At the EAM (force field) level, tetragonal PtCo2Ti in P4/mmm (-1.5% (001) biaxial strain) (remark: doubtful: it relaxed to a cell whose proportions differ from the given one's by over 8%) shows a ΔE vs. the undeformed cell of 2.745 meV atom⁻¹ and an avg. in-plane stress (+ = tension) of -2.265 GPa.
According to MACE-MPA-0 (machine-learned potential), tetragonal In3Ru in P42/mnm (+0.8% [110] uniaxial strain) has a ΔE vs. the undeformed cell of 0.550 meV atom⁻¹ and a uniaxial normal stress (compression negative) of 0.966 GPa.
According to r2SCAN meta-GGA, In5As3SO2 in Pmm2 (-0.8% uniaxial strain along [100]) has a ΔE vs. the undeformed cell of 0.426 meV atom⁻¹ and a uniaxial normal stress (compression negative) of -0.655 GPa.
At the DFT (PBEsol) level, trigonal W2InCsO8 in P-3m1 (-2% (10-10) biaxial strain) shows a ΔE vs. the undeformed cell of 2.450 meV atom⁻¹ and an avg. in-plane stress (+ = tension) of -0.999 GPa.
According to r2SCAN meta-GGA, fcc Al (-3.6% [111] uniaxial strain) (remark: doubtful: the k-mesh, or the interpolation on it, may be too coarse) has a ΔE vs. the undeformed cell of 10.80 meV atom⁻¹ and a uniaxial normal stress (compression negative) of -6.404 GPa.
At the DFT (PBEsol) level, chalcopyrite BeGeN2 (+2.4% (001) biaxial strain) shows a ΔE vs. the undeformed cell of 10.45 meV atom⁻¹ and an avg. in-plane stress (+ = tension) of 7.559 GPa.
According to optPBE-vdW, tetragonal PbBaO3 in I4/mcm (+2% (100) biaxial strain) has a ΔE vs. the undeformed cell of 6.209 meV atom⁻¹ and an avg. in-plane stress (+ = tension) of 3.097 GPa.
At the r2SCAN meta-GGA level, BaCu2GeS3Se in P1 (-2% biaxial strain in the (100) plane) shows a ΔE vs. the undeformed cell of 5.115 meV atom⁻¹ and an avg. in-plane stress (+ = tension) of -1.810 GPa.
According to optPBE-vdW, monoclinic Pb2SrCs2Se4 in C2/m (-0.5% (001) biaxial strain) has a ΔE vs. the undeformed cell of 0.263 meV atom⁻¹ and an avg. in-plane stress (+ = tension) of -0.199 GPa.
At the DFT-LDA level, rhombohedral ordered Ge0.25Si0.75 in R3m (+1.6% (0001) biaxial strain) shows a ΔE vs. the undeformed cell of 6.614 meV atom⁻¹ and an avg. in-plane stress (+ = tension) of 3.135 GPa.
At the DFT-LDA level, hexagonal YRbS2 in P63/mmc (+2.25% (10-10) biaxial strain) shows a ΔE vs. the undeformed cell of 7.466 meV atom⁻¹ and an avg. in-plane stress (+ = tension) of 2.127 GPa.
According to DFT (PBEsol), B19 MoRh in Pmma (+2.4% uniaxial strain along [010]) (remark: doubtful) has a ΔE vs. the undeformed cell of 11.61 meV atom⁻¹.
According to r2SCAN+D3(BJ)-ATM, InGaAsP in P-4m2 (+0.75% uniaxial strain along [001]) has a ΔE vs. the undeformed cell of 0.318 meV atom⁻¹ and a uniaxial normal stress (compression negative) of 0.571 GPa.
According to PET-OMAD-S+D3(BJ) (machine-learned potential), K4ZnSb2 in R-3m (+2% biaxial strain in the (10-10) plane) has a ΔE vs. the undeformed cell of 2.733 meV atom⁻¹ and an avg. in-plane stress (+ = tension) of 0.579 GPa.
According to r2SCAN meta-GGA, stannite SnCdAg2Se4 (+4.5% (110) biaxial strain) has a ΔE vs. the undeformed cell of 25.70 meV atom⁻¹ and an avg. in-plane stress (+ = tension) of 3.237 GPa.
According to DFT-LDA, orthorhombic ordered PbSe0.5Te0.5 in Pmm2 (uniaxial [010] strain of +2.4%, laterally clamped) has a ΔE vs. the undeformed cell of 6.632 meV atom⁻¹ and a uniaxial normal stress (compression negative) of 2.824 GPa.
At the PET-OMAD-S (machine-learned potential) level, zinc-blende CdS in F-43m (+1.5% uniaxial strain along [111], other dimensions held) shows a ΔE vs. the undeformed cell of 1.645 meV atom⁻¹ and a uniaxial normal stress (compression negative) of 1.404 GPa.
At the BEEF-vdW level, triclinic Bi2Cs2O5 in P1 (-0.75% [100] uniaxial strain) shows a ΔE vs. the undeformed cell of 0.123 meV atom⁻¹ and a uniaxial normal stress (compression negative) of -0.429 GPa.
At the r2SCAN+D4 level, Rb4HClBr2 in P2/m (-3% uniaxial strain along [001]) shows a ΔE vs. the undeformed cell of 1.495 meV atom⁻¹ and a uniaxial normal stress (compression negative) of -0.419 GPa.
At the r2SCAN meta-GGA level, cubic CdTe (+4.5% shear, axes [001] and [110]) shows a ΔE vs. the undeformed cell of 4.424 meV atom⁻¹ and a shear stress component of 0.893 GPa.
At the DFT (PBEsol) level, tetragonal ordered Ga0.5Al0.5N in P4/mmm (-2% (100) biaxial strain) shows a ΔE vs. the undeformed cell of 14.63 meV atom⁻¹ and an avg. in-plane stress (+ = tension) of -13.03 GPa.
At the mBEEF level, Ruddlesden-Popper TiSr2O4 in I4/mmm (+3% shear, axes [100] and [001]) shows a ΔE vs. the undeformed cell of 2.836 meV atom⁻¹ and a shear stress component of 2.213 GPa.
At the PET-OMAD-S+D3(BJ) (machine-learned potential) level, monoclinic AuAgCl4 in C2/c (-1% (001) biaxial strain) shows a ΔE vs. the undeformed cell of 0.311 meV atom⁻¹ and an avg. in-plane stress (+ = tension) of -0.233 GPa.
At the rMS-RPBEl level, tetragonal InAg2BS4 in I-4 (+3% (001) biaxial strain) shows a ΔE vs. the undeformed cell of 6.784 meV atom⁻¹ and an avg. in-plane stress (+ = tension) of 1.749 GPa.